{"formula": "Ti2V10CrMo3", "sg": "Pmmm", "xc": "DFT (r2SCAN)", "mean distance from Cr to its 8 nearest neighbours [Å]": 2.586}